- monoclinic NaLi2CaAlSiN4 (Pc, monoclinic): r²SCAN bulk modulus 110 GPa
- tetragonal Hf2GaAs3 (P-4m2, tetragonal): r2SCAN+rVV10 bulk modulus 123 GPa
- rhombohedral Ti2InN (R-3m, rhombohedral): r²SCAN crystal density 6.39 g cm⁻³, cohesive energy of the solid 5.30 eV per atom, DOS(EF) 0.531 per eV per atom; vs experiment: Ti2InN (P63/mmc): density 6.54 g/cm³ (theoretical density from lattice parameters)
- tetragonal Ni3Cu6Ag2Au2Al6 (I4/mmm, tetragonal): r²SCAN cell volume per atom 13.2 Å3/atom
- monoclinic La5W2O12 (C2/m, monoclinic): r2SCAN+U+rVV10 computed bandgap energy 1.01 eV
- rhombohedral TbY3Al8 (R3m, rhombohedral): r²SCAN cell volume per atom 20.2 Å3/atom
- CsCl-type TlCl: r2SCAN+rVV10 shear modulus μ 13 GPa, E 35 GPa; vs experiment: shear modulus 9 GPa, Young's modulus 24 GPa
- monoclinic LiCuBeAl2S5 (P2_1, monoclinic): r2SCAN, without spin-orbit coupling, over all directions electron effective mass m* 0.70 m_0
- orthorhombic La3RhC4 (Immm, orthorhombic): r2SCAN+rVV10 ΔEf -0.27 eV per atom
- tetragonal GdRu2Si2 (I4/mmm, tetragonal): r²SCAN bulk modulus 155 GPa
- monoclinic BiCuO2 (P2/c, monoclinic): r2SCAN+U+rVV10 ΔEf -0.96 eV per atom
- orthorhombic Yb2NiCdSn2 (Pmc2_1, orthorhombic), (011) face: r²SCAN r2SCAN molecular adsorption energy of NH3 -1.00 eV